{"formula": "Zr5Sb3S", "sg": "P-31m, no. 162", "case": "neutral vacant Sb site (VSb), 54-atom cell", "xc": "GGA-PBEsol", "density of states within about 0.4 eV of the Fermi level [states/eV per atom]": 0.584}
{"formula": "ordered Sr0.5Ca0.5Mg4Ge3", "sg": "I4/mmm, no. 139", "xc": "revTPSS", "remark": "doubtful: it includes the strain energy of another functional's geometry", "energy of mixing from SrMg4Ge3 and CaMg4Ge3 in the P4/mmm structure [meV/atom]": 1.088}
{"formula": "HgRbCsTe", "sg": "F-43m, no. 216", "case": "Sb on the Te site (SbTe), 1 in 8", "xc": "HSE", "remark": "doubtful: it includes the strain energy of another functional's geometry", "substitution energy [eV]": 2.39}
{"formula": "ordered Ba0.5Ca0.5Au(110) surface", "sg": "Fm-3m, no. 225", "case": "10.7 Å film", "xc": "HSEsol", "calculated band gap [eV]": 0.00}
{"formula": "AgLaCaSe3", "sg": "P21/m, no. 11", "xc": "MACE-MPA-0 (machine-learned potential)", "bulk modulus [GPa]": 43}
{"formula": "CuBeSeTe", "sg": "Cc, no. 9", "xc": "r²SCAN", "energy of formation [eV per atom]": -0.36}
{"formula": "ordered Ge0.5Sn0.5Se0.75Te0.25", "sg": "Amm2, no. 38", "xc": "HISS", "hole mass (harmonic mean over directions) [m_e]": 0.157}
{"formula": "C2N2H5Cl", "sg": "Cmc21, no. 36", "case": "2D sheet, 1 layer", "xc": "HISS", "remark": "doubtful", "ionization potential [eV]": 8.89}
{"formula": "Ni4Zn", "sg": "R-3m", "xc": "HSE", "remark": "doubtful: the cells may be in different spin or electronic states, so their differences needn't come from the stated change", "net moment [μB per atom]": 0.75}
{"formula": "UCo", "sg": "I213", "case": "Ni substituting for Co, 1 in 16", "xc": "MACE-MPA-0+D3(BJ) (machine-learned potential)", "substitution energy [eV]": 0.20}
{"formula": "MoNbW6Ta2", "sg": "Amm2, no. 38", "xc": "PET-MAD-S 1.6 (machine-learned potential)", "transverse speed of sound in a polycrystal [km/s]": 2.387, "elastic Debye temperature [K]": 311.7}
{"formula": "GaTiMg2", "sg": "P4/mmm, no. 123", "case": "neutral interstitial Xe (Xe(i)), 32-atom cell, from the pure elements", "xc": "r²SCAN", "defect formation energy [eV]": 8.84}
{"formula": "MnScSi(100) surface", "sg": "P4/nmm, no. 129", "case": "7.5 Å film", "xc": "GGA-PBEsol", "surface energy [J/m²]": 2.13}
{"formula": "GeSbTe", "sg": "Pnna, no. 52", "case": "2D sheet, 2 layers", "xc": "LDA", "calculated smallest direct gap [eV]": 0.985}
{"formula": "Co2B", "sg": "I4/mcm, no. 140", "case": "Ti on the Co site (TiCo), 1 in 16", "xc": "PBEsol+DMFT", "largest lasting moment of a d shell in the paramagnet [μB]": 0.557, "largest instantaneous moment of a d shell [μB]": 1.578}
{"formula": "CoMnSb", "sg": "Fm-3m, no. 225", "case": "Ga on the Sb site (GaSb) (site 1 of 2), 1 in 8", "xc": "r²SCAN", "density of states within about 0.4 eV of the Fermi level [states/eV per atom]": 0.453, "spin polarisation near the Fermi level [%]": 11.47, "net spin moment of the cell [μB]": 33.88, "largest spin moment on one atom [μB]": 3.987}